Relaxed structures from a DFT study of Mn on W's site at the ⟨100⟩ edge dislocation in W (Im-3m)

They can include metastable forms and reference structures, such as a clean host or a free molecule. Learned potentials proposed many of the starting structures, and made any amorphous part.

The defect in the dipole's cell (MnW587), relaxed in PBEsol with the first 380 atoms held:
588
Lattice="33.445 0 0 0.0809 31.2054 2.2307 0 0 8.9226" pbc="T T T"
W 2.45 0.112 2.232
W 15.821 0.064 2.232
W 5.795 0.27 2.232
W 12.425 0.322 2.232
W 9.115 0.389 2.233
W 24.232 1.835 2.231
W 20.968 1.888 2.232
W 27.504 1.912 2.231
W 30.802 2.045 2.232
W 17.658 2.068 2.232
W 0.664 2.185 2.232
W 3.999 2.333 2.232
W 14.274 2.309 2.232
W 7.396 2.539 2.232
W 10.779 2.627 2.232
W 22.636 4.068 2.231
W 25.859 4.076 2.231
W 19.402 4.161 2.232
W 29.096 4.163 2.231
W 16.137 4.323 2.232
W 32.348 4.284 2.231
W 2.171 4.414 2.232
W 12.809 4.541 2.233
W 5.481 4.56 2.232
W 8.957 4.834 2.232
W 21.084 6.326 2.231
W 24.266 6.288 2.231
W 27.449 6.329 2.231
W 17.896 6.437 2.232
W 30.641 6.422 2.231
W 0.392 6.541 2.232
W 14.69 6.59 2.232
W 3.595 6.667 2.232
W 11.393 6.681 2.233
W 6.807 6.814 2.232
W 22.718 8.534 2.231
W 25.854 8.534 2.232
W 19.59 8.608 2.232
W 28.993 8.598 2.231
W 16.487 8.743 2.232
W 32.126 8.707 2.232
W 1.792 8.837 2.232
W 13.454 8.913 2.232
W 4.85 8.987 2.232
W 7.802 9.185 2.233
W 10.563 9.183 2.232
W 21.205 10.814 2.231
W 24.3 10.77 2.231
W 27.401 10.803 2.231
W 18.135 10.932 2.232
W 30.495 10.9 2.231
W 0.12 11.032 2.232
W 15.109 11.109 2.232
W 3.159 11.185 2.232
W 12.132 11.34 2.232
W 6.156 11.366 2.233
W 9.147 11.52 2.232
W 31.969 13.237 2.232
W 16.683 13.304 2.232
W 1.557 13.392 2.232
W 13.679 13.516 2.232
W 4.576 13.559 2.232
W 7.603 13.698 2.233
W 10.657 13.694 2.232
W 33.437 15.603 2.232
W 3.022 15.76 2.233
W 6.063 15.893 2.233
W 9.124 15.944 2.233
W 12.184 15.875 2.233
W 1.46 17.969 2.232
W 4.512 18.101 2.233
W 13.72 18.072 2.232
W 7.584 18.179 2.233
W 10.661 18.172 2.233
W 2.935 20.306 2.233
W 6.028 20.403 2.233
W 9.13 20.437 2.233
W 12.224 20.392 2.233
W 4.436 22.608 2.233
W 7.576 22.673 2.232
W 10.712 22.672 2.233
W 2.789 24.784 2.233
W 5.981 24.877 2.233
W 9.164 24.918 2.233
W 12.345 24.88 2.233
W 1.082 26.922 2.233
W 4.334 27.044 2.233
W 14.027 27.045 2.232
W 7.571 27.131 2.233
W 10.794 27.138 2.233
W 32.765 29.021 2.232
W 15.771 29.138 2.232
W 2.628 29.161 2.232
W 5.926 29.295 2.233
W 12.462 29.318 2.232
W 9.198 29.371 2.233
W 17.608 31.142 2.232
W 30.98 31.095 2.232
W 0.782 0.036 4.463
W 4.119 0.189 4.463
W 14.101 0.205 4.463
W 7.46 0.346 4.463
W 10.766 0.388 4.463
W 22.601 1.844 4.462
W 25.863 1.861 4.462
W 19.317 1.969 4.462
W 29.15 1.976 4.462
W 32.454 2.115 4.462
W 15.971 2.182 4.463
W 2.324 2.257 4.463
W 5.684 2.424 4.463
W 12.457 2.529 4.462
W 9.075 2.605 4.463
W 21.022 4.102 4.462
W 24.245 4.059 4.462
W 27.475 4.113 4.462
W 17.77 4.238 4.462
W 30.719 4.221 4.462
W 0.532 4.348 4.462
W 14.488 4.428 4.463
W 3.808 4.481 4.462
W 7.179 4.674 4.463
W 10.594 4.912 4.462
W 22.674 6.297 4.462
W 25.855 6.3 4.462
W 19.489 6.374 4.462
W 29.042 6.37 4.462
W 16.29 6.512 4.463
W 32.237 6.48 4.462
W 1.988 6.603 4.462
W 5.187 6.731 4.463
W 13.061 6.655 4.463
W 8.479 6.904 4.462
W 24.284 8.525 4.462
W 21.151 8.563 4.462
W 27.423 8.559 4.462
W 30.56 8.65 4.462
W 18.032 8.67 4.462
W 0.24 8.77 4.463
W 14.951 8.826 4.463
W 3.329 8.908 4.463
W 11.968 9.009 4.462
W 6.335 9.067 4.464
W 9.197 9.36 4.463
W 22.75 10.782 4.462
W 25.85 10.777 4.462
W 28.95 10.845 4.462
W 19.666 10.865 4.462
W 16.614 11.014 4.463
W 32.033 10.962 4.462
W 1.644 11.107 4.463
W 13.614 11.212 4.463
W 4.661 11.273 4.463
W 7.637 11.475 4.463
W 10.658 11.481 4.463
W 0.043 13.313 4.463
W 15.179 13.408 4.463
W 3.068 13.475 4.463
W 6.085 13.639 4.463
W 12.176 13.619 4.463
W 9.13 13.722 4.463
W 1.507 15.683 4.463
W 4.54 15.831 4.463
W 13.7 15.797 4.463
W 7.59 15.933 4.464
W 10.656 15.926 4.463
W 2.984 18.04 4.463
W 12.194 18.133 4.463
W 6.046 18.15 4.464
W 9.123 18.187 4.464
W 4.48 20.361 4.463
W 7.579 20.429 4.463
W 10.68 20.424 4.464
W 2.869 22.557 4.463
W 6.007 22.647 4.463
W 12.279 22.643 4.463
W 9.146 22.681 4.463
W 4.387 24.836 4.464
W 7.574 24.906 4.463
W 10.756 24.91 4.463
W 2.711 26.986 4.463
W 5.955 27.093 4.463
W 9.185 27.148 4.463
W 12.408 27.104 4.463
W 0.975 29.091 4.463
W 4.28 29.231 4.463
W 14.113 29.237 4.463
W 7.566 29.345 4.463
W 10.829 29.363 4.463
W 32.647 31.17 4.463
W 2.45 0.112 6.693
W 15.821 0.064 6.694
W 5.795 0.27 6.694
W 12.425 0.322 6.694
W 9.115 0.389 6.694
W 24.232 1.835 6.693
W 20.968 1.888 6.693
W 27.504 1.912 6.693
W 30.802 2.045 6.693
W 17.658 2.068 6.693
W 0.664 2.185 6.693
W 3.999 2.333 6.693
W 14.274 2.309 6.694
W 7.396 2.539 6.694
W 10.779 2.627 6.694
W 22.636 4.068 6.693
W 25.859 4.076 6.693
W 19.402 4.161 6.693
W 29.096 4.163 6.693
W 16.137 4.323 6.693
W 32.348 4.284 6.693
W 2.171 4.414 6.693
W 12.809 4.541 6.694
W 5.481 4.56 6.694
W 8.957 4.834 6.694
W 21.084 6.326 6.693
W 24.266 6.288 6.693
W 27.449 6.329 6.693
W 17.896 6.437 6.693
W 30.641 6.422 6.693
W 0.392 6.541 6.693
W 14.69 6.59 6.693
W 3.595 6.667 6.693
W 11.393 6.681 6.694
W 6.807 6.814 6.693
W 22.718 8.534 6.693
W 25.854 8.534 6.693
W 19.59 8.608 6.693
W 28.993 8.598 6.693
W 16.487 8.743 6.693
W 32.126 8.707 6.693
W 1.792 8.837 6.693
W 13.454 8.913 6.693
W 4.85 8.987 6.694
W 7.802 9.185 6.694
W 10.563 9.183 6.694
W 21.205 10.814 6.693
W 24.3 10.77 6.692
W 27.401 10.803 6.693
W 18.135 10.932 6.693
W 30.495 10.9 6.693
W 0.12 11.032 6.693
W 15.109 11.109 6.693
W 3.159 11.185 6.693
W 12.132 11.34 6.693
W 6.156 11.366 6.694
W 9.147 11.52 6.694
W 31.969 13.237 6.693
W 16.683 13.304 6.693
W 1.557 13.392 6.693
W 13.679 13.516 6.694
W 4.576 13.559 6.694
W 7.603 13.698 6.694
W 10.657 13.694 6.694
W 33.437 15.603 6.694
W 3.022 15.76 6.694
W 6.063 15.893 6.694
W 9.124 15.944 6.694
W 12.184 15.875 6.694
W 1.46 17.969 6.694
W 4.512 18.101 6.694
W 13.72 18.072 6.694
W 7.584 18.179 6.694
W 10.661 18.172 6.694
W 2.935 20.306 6.694
W 6.028 20.403 6.694
W 9.13 20.437 6.694
W 12.224 20.392 6.694
W 4.436 22.608 6.694
W 7.576 22.673 6.694
W 10.712 22.672 6.694
W 2.789 24.784 6.694
W 5.981 24.877 6.694
W 9.164 24.918 6.694
W 12.345 24.88 6.694
W 1.082 26.922 6.694
W 4.334 27.044 6.694
W 14.027 27.045 6.694
W 7.571 27.131 6.694
W 10.794 27.138 6.694
W 32.765 29.021 6.693
W 15.771 29.138 6.694
W 2.628 29.161 6.694
W 5.926 29.295 6.694
W 12.462 29.318 6.694
W 9.198 29.371 6.694
W 17.608 31.142 6.693
W 30.98 31.095 6.693
W 0.782 0.036 8.924
W 4.119 0.189 8.924
W 14.101 0.205 8.925
W 7.46 0.346 8.925
W 10.766 0.388 8.925
W 22.601 1.844 8.924
W 25.863 1.861 8.924
W 19.317 1.969 8.924
W 29.15 1.976 8.924
W 32.454 2.115 8.924
W 15.971 2.182 8.924
W 2.324 2.257 8.924
W 5.684 2.424 8.925
W 12.457 2.529 8.924
W 9.075 2.605 8.925
W 21.022 4.102 8.924
W 24.245 4.059 8.924
W 27.475 4.113 8.924
W 17.77 4.238 8.924
W 30.719 4.221 8.924
W 0.532 4.348 8.924
W 14.488 4.428 8.925
W 3.808 4.481 8.924
W 7.179 4.674 8.924
W 10.594 4.912 8.924
W 22.674 6.297 8.924
W 25.855 6.3 8.924
W 19.489 6.374 8.924
W 29.042 6.37 8.923
W 16.29 6.512 8.924
W 32.237 6.48 8.924
W 1.988 6.603 8.924
W 5.187 6.731 8.925
W 13.061 6.655 8.925
W 8.479 6.904 8.924
W 24.284 8.525 8.924
W 21.151 8.563 8.924
W 27.423 8.559 8.924
W 30.56 8.65 8.924
W 18.032 8.67 8.924
W 0.24 8.77 8.924
W 14.951 8.826 8.924
W 3.329 8.908 8.924
W 11.968 9.009 8.924
W 6.335 9.067 8.925
W 9.196 9.36 8.925
W 22.75 10.782 8.924
W 25.85 10.777 8.924
W 28.95 10.845 8.924
W 19.666 10.865 8.924
W 16.614 11.014 8.925
W 32.033 10.962 8.924
W 1.644 11.107 8.925
W 13.614 11.212 8.924
W 4.661 11.273 8.925
W 7.637 11.475 8.925
W 10.658 11.481 8.925
W 0.043 13.313 8.925
W 15.179 13.408 8.924
W 3.068 13.475 8.924
W 6.085 13.639 8.925
W 12.176 13.619 8.925
W 9.13 13.722 8.925
W 1.507 15.683 8.924
W 4.54 15.831 8.924
W 13.7 15.797 8.924
W 7.59 15.933 8.924
W 10.656 15.926 8.924
W 2.984 18.04 8.924
W 12.194 18.133 8.924
W 6.046 18.15 8.924
W 9.123 18.187 8.924
W 4.48 20.361 8.924
W 7.579 20.429 8.924
W 10.68 20.424 8.924
W 2.869 22.557 8.924
W 6.007 22.647 8.924
W 12.279 22.643 8.924
W 9.146 22.681 8.924
W 4.387 24.836 8.924
W 7.574 24.906 8.924
W 10.756 24.91 8.924
W 2.711 26.986 8.924
W 5.955 27.093 8.924
W 9.185 27.148 8.924
W 12.408 27.104 8.924
W 0.975 29.091 8.924
W 4.28 29.231 8.924
W 14.113 29.237 8.924
W 7.566 29.345 8.924
W 10.829 29.363 8.924
W 32.647 31.17 8.924
W 22.768 13.037 2.231
W 25.845 13.028 2.231
W 19.711 13.14 2.231
W 28.917 13.106 2.231
W 21.247 15.34 2.232
W 24.305 15.266 2.231
W 27.367 15.312 2.232
W 30.408 15.446 2.231
W 18.223 15.513 2.231
W 15.212 15.705 2.232
W 22.774 17.525 2.229
W 25.827 17.511 2.229
W 28.852 17.648 2.231
W 19.761 17.709 2.231
W 31.871 17.816 2.232
W 16.754 17.91 2.232
W 24.29 19.689 2.222
W 27.272 19.837 2.227
W 21.324 19.899 2.226
W 30.267 20.023 2.232
W 18.34 20.109 2.232
W 33.307 20.176 2.232
W 15.303 20.277 2.232
W 25.613 22.005 2.197
W 22.941 22.068 2.163
W 28.559 22.22 2.232
W 20.022 22.305 2.232
W 31.627 22.371 2.232
W 1.299 22.5 2.232
W 16.961 22.466 2.232
W 13.845 22.598 2.232
W 26.585 24.373 2.219
W 22.033 24.527 2.234
W 29.817 24.538 2.232
W 18.749 24.617 2.232
W 33.031 24.666 2.232
W 15.537 24.767 2.232
W 24.46 26.351 2.225
W 27.925 26.634 2.227
W 20.616 26.674 2.231
W 31.249 26.79 2.232
W 17.294 26.883 2.232
W 22.649 28.577 2.231
W 26.023 28.654 2.227
W 19.154 28.899 2.23
W 29.418 28.866 2.23
W 24.314 30.814 2.231
W 21.004 30.886 2.232
W 27.63 30.931 2.229
W 24.306 13.02 4.462
W 21.235 13.076 4.462
W 27.383 13.056 4.462
W 18.193 13.215 4.462
W 30.446 13.166 4.462
W 22.773 15.285 4.462
W 25.839 15.274 4.462
W 19.732 15.419 4.462
W 28.89 15.375 4.462
W 31.923 15.524 4.463
W 16.718 15.609 4.462
W 24.301 17.488 4.462
W 21.259 17.6 4.462
W 27.344 17.565 4.462
W 30.361 17.733 4.462
W 18.26 17.811 4.462
W 33.386 17.895 4.462
W 15.242 17.999 4.463
W 22.78 19.734 4.462
W 25.796 19.727 4.462
W 28.766 19.936 4.462
W 19.838 20.015 4.462
W 31.782 20.102 4.462
W 1.394 20.245 4.463
W 16.828 20.198 4.462
W 13.768 20.342 4.463
W 24.242 21.824 4.462
W 27.083 22.138 4.461
W 21.511 22.224 4.463
W 30.093 22.299 4.462
W 18.502 22.387 4.463
W 33.185 22.439 4.463
W 15.407 22.537 4.463
W 24.934 24.286 4.463
W 28.223 24.472 4.462
W 20.373 24.557 4.462
W 31.429 24.604 4.463
W 1.188 24.727 4.463
W 17.145 24.694 4.462
W 13.943 24.832 4.463
W 22.835 26.289 4.463
W 26.235 26.521 4.463
W 29.606 26.722 4.462
W 18.941 26.781 4.462
W 32.892 26.858 4.463
W 15.66 26.968 4.463
W 24.352 28.594 4.462
W 20.971 28.68 4.463
W 27.736 28.775 4.462
W 31.097 28.947 4.462
W 17.457 29.025 4.462
W 22.663 30.817 4.462
W 25.967 30.856 4.462
W 19.329 31.001 4.462
W 29.307 31.014 4.462
W 22.768 13.037 6.693
W 25.845 13.028 6.693
W 19.711 13.14 6.693
W 28.917 13.106 6.693
W 21.247 15.34 6.693
W 24.305 15.266 6.693
W 27.367 15.312 6.692
W 30.408 15.446 6.693
W 18.223 15.513 6.694
W 15.212 15.705 6.693
W 22.774 17.525 6.695
W 25.827 17.51 6.695
W 28.852 17.648 6.693
W 19.761 17.709 6.693
W 31.871 17.816 6.693
W 16.754 17.91 6.693
W 24.289 19.689 6.702
W 27.272 19.837 6.696
W 21.324 19.899 6.699
W 30.267 20.023 6.693
W 18.34 20.109 6.693
W 33.307 20.176 6.693
W 15.303 20.277 6.693
W 25.613 22.005 6.726
W 28.559 22.22 6.692
W 20.022 22.305 6.693
W 31.628 22.371 6.693
W 1.299 22.5 6.694
W 16.961 22.466 6.692
W 13.845 22.598 6.693
W 26.585 24.374 6.705
W 22.032 24.527 6.689
W 29.817 24.538 6.693
W 18.749 24.618 6.693
W 33.031 24.667 6.693
W 15.537 24.767 6.693
W 24.46 26.351 6.699
W 27.925 26.633 6.697
W 20.616 26.674 6.693
W 31.249 26.79 6.694
W 17.294 26.883 6.693
W 22.649 28.577 6.693
W 26.023 28.654 6.697
W 19.154 28.899 6.694
W 29.417 28.866 6.695
W 24.314 30.814 6.693
W 21.004 30.886 6.693
W 27.63 30.931 6.695
W 22.941 22.069 6.76
W 24.306 13.021 8.923
W 21.235 13.078 8.923
W 27.383 13.057 8.923
W 18.193 13.216 8.924
W 30.445 13.167 8.924
W 22.772 15.287 8.923
W 25.838 15.274 8.923
W 19.734 15.423 8.923
W 28.888 15.376 8.923
W 31.922 15.524 8.924
W 16.718 15.609 8.924
W 24.299 17.493 8.923
W 21.263 17.61 8.923
W 27.344 17.566 8.923
W 30.362 17.733 8.924
W 18.26 17.812 8.924
W 33.386 17.896 8.924
W 15.243 17.999 8.924
W 25.784 19.747 8.923
W 22.797 19.778 8.923
W 28.763 19.936 8.923
W 19.838 20.018 8.924
W 31.781 20.103 8.924
W 1.395 20.246 8.924
W 16.829 20.199 8.924
W 13.768 20.343 8.924
Mn 24.294 21.713 8.923
W 27.055 22.131 8.923
W 21.545 22.233 8.924
W 30.084 22.299 8.924
W 18.512 22.388 8.924
W 33.183 22.438 8.924
W 15.41 22.537 8.924
W 24.811 24.119 8.924
W 28.216 24.467 8.924
W 20.37 24.554 8.923
W 31.429 24.602 8.924
W 1.189 24.727 8.924
W 17.144 24.694 8.924
W 13.942 24.831 8.924
W 22.823 26.279 8.925
W 26.174 26.467 8.923
W 29.603 26.717 8.924
W 18.941 26.779 8.923
W 32.891 26.857 8.924
W 15.661 26.967 8.924
W 24.346 28.591 8.923
W 20.974 28.68 8.924
W 27.715 28.757 8.923
W 31.096 28.946 8.924
W 17.458 29.025 8.924
W 22.664 30.817 8.923
W 25.966 30.854 8.924
W 19.329 31.001 8.924
W 29.303 31.011 8.924
